Computed values

r2SCAN+rVV10 predicts that the reaction OH* + toluidine → C7H8N* + H2O (toluidine = p-toluidine) on amorphous HfO2 with 6.7 OH per nm² (1.19 nm² cell) (remark: one patch of a glass that a learned potential made) has a H-O distance at the transition state (a bond that the reaction forms) of 1.10 Å, a Hf-N distance at the transition state (a bond that the reaction forms) of 2.27 Å, a N-H distance at the transition state (a bond that the reaction breaks) of 1.46 Å and a lower bound on the transition state's imaginary frequency of 254 cm-1.